(101̄1)-oriented WMo₂Fe₃Ge₃ surface (space group #156), no spin
functional: r²SCAN
remark: may be polar
surface formation energy: 2.59 J m⁻²

(112̄)-oriented Hf₈N surface (space group #10)
functional: r²SCAN
surface formation energy: 2.00 J m⁻²

(118)-oriented NiRh₃Al₅O surface (space group #119), no spin
functional: r²SCAN
remark: perhaps lowered by a distortion
surface formation energy: 2.16 J m⁻²

KLiAgSbSe4 (space group I-4), (001) surface
functional: r2SCAN+rVV10
surface formation energy: 0.35 J m⁻²

Hf3TaTl2B6 (space group P3m1), (0001) surface
functional: r²SCAN
surface formation energy: 0.46 J m⁻²

(010)-oriented SnP₂N₄ surface (space group #33)
functional: r2SCAN+rVV10
surface formation energy: 1.41 J m⁻²

(100)-oriented L21 MnCo₂As surface
functional: r²SCAN
surface formation energy: 1.25 J m⁻²

(001)-oriented Sb₂Si₂O₇ surface (space group #12)
functional: r²SCAN
surface formation energy: 0.14 J m⁻²

(001)-oriented CrSi₁₁O₂₅ surface (space group #5), no spin
functional: r²SCAN
remark: may be polar
surface formation energy: 2.05 J m⁻²

(101̄1)-oriented Y₂AlC surface (space group #194)
functional: r²SCAN
remark: perhaps lowered by a distortion
surface formation energy: 0.72 J m⁻²

Ca₂(C₂)(CN₂) (space group #12), (111) facet
functional: PBEsol
surface formation energy: 0.44 J m⁻²

(211)-oriented Ir₂HfIn surface (space group #225)
functional: PBEsol
surface formation energy: 1.78 J m⁻²